Computed values

We ran DFT-r2SCAN on melt-quenched amorphous Al23.3Si15.5Ti2O37.3N21.9 (remark: a learned potential made the glass) and found that its formation energy is -2.289 eV/atom.
We ran DFT-r2SCAN on melt-quenched amorphous Al18.9Si15.4Sr4.2O57.8N3.7 (remark: a learned potential made the glass) and found that its formation energy is -2.946 eV/atom.
We ran r²SCAN+D3 on melt-quenched amorphous silicon-arsenic-tellurium-selenium (5 at.% Si, 18 at.% As, 13.1 at.% Te and 63.9 at.% Se) (remark: a learned potential made the glass) and found that its formation energy is -0.041 eV/atom.
We ran DFT-r2SCAN on glassy MgO–SiO₂ (64 mol% MgO, 36 mol% SiO₂) (remark: a learned potential made the glass) and found that its formation energy is -2.923 eV/atom.